Simulation summary

We ran r2SCAN on a (711)-oriented Ag3Hg2Mg2Na2S14Tl5 surface (#12) and found that its surface energy γ is 0.24 J/m^2. When the (100) surface of SrSnSe2 (P21/c) is calculated with r²SCAN+rVV10, the surface energy γ is 0.44 J/m^2. When a (001)-oriented GaHf3Pt3Sn2 surface (#44) is calculated with r2SCAN, the surface energy γ is 1.78 J/m^2. We ran r²SCAN+rVV10 on the (100) surface of Ac4AsP3 (Pm-3m) and found that its surface energy γ is 0.75 J/m^2. When the (0001) surface of VSb2I2 (P-3m1) is calculated with r²SCAN+D3, the surface energy γ is 0.13 J/m^2. When a (012)-oriented In2Pt2Sc surface (#59) is calculated with r2SCAN, the surface energy γ is 1.11 J/m^2. We ran r2SCAN on a (111)-oriented Ge3LaRh surface (#223) and found that its surface energy γ is 0.93 J/m^2. We ran r2SCAN on a (20-1)-oriented CuO3V surface (#12) and found that its surface energy γ is 0.22 J/m^2. When a (100)-oriented Ag2S3Si surface (#9) is calculated with r²SCAN+rVV10 (remark: perhaps lowered by a distortion), the surface energy γ is 0.57 J/m^2. When a (-111)-oriented Bi7O48PdPtSc7Sr16 surface (#2) is calculated with r2SCAN (remark: may be polar), the surface energy γ is 1.31 J/m^2. When a (22-43)-oriented B3BeZr2 surface (#148) is calculated with r2SCAN, the surface energy γ is 2.75 J/m^2. We ran r²SCAN+rVV10 on a (001)-oriented Pt3Rh6Se16 surface (#10) (another cut) and found that its surface energy γ is 0.41 J/m^2. When a (0001)-oriented As4Cu4S3SeSi4 surface (#160) is calculated with r2SCAN (remark: may be polar), the surface energy γ is 0.42 J/m^2. We ran r2SCAN on a (100)-oriented Cd3GeTe4 surface (#215) and found that its surface energy γ is 0.30 J/m^2. We ran r²SCAN+rVV10 on the (130) surface of Ag2CdSnTe3S (Cm) and found that its surface energy γ is 0.43 J/m^2. When a (1-10)-oriented Au7Cu11Si2 surface (#1) is calculated with r2SCAN, the surface energy γ is 1.21 J/m^2. When a (10-17)-oriented S2Sc4Se surface (#166) is calculated with r2SCAN, the surface energy γ is 0.72 J/m^2. When a (101)-oriented CaIrSi surface (#62) is calculated with r2SCAN, the surface energy γ is 0.80 J/m^2. We ran r2SCAN on a (100)-oriented Al5Mn7Ni8 surface (#123) and found that its surface energy γ is 1.68 J/m^2. We ran r2SCAN on the (001) surface of K2MoO4 (dipotassium molybdate) (#12) and found that its surface energy γ is 0.25 J/m^2. We ran r2SCAN on a (102)-oriented Al2BeCo3 surface (#123) (no spin) and found that its surface energy γ is 2.77 J/m^2. When a (121)-oriented BO6Rh3 surface (#62) is calculated with r2SCAN, the surface energy γ is 1.55 J/m^2. When a (154)-oriented N6ScTi4 surface (#63) is calculated with r2SCAN, the surface energy γ is 2.01 J/m^2. We ran r²SCAN+U on a (114)-oriented tetragonal scheelite BVO surface (remark: perhaps lowered by a distortion) and found that its surface energy γ is 0.49 J/m^2.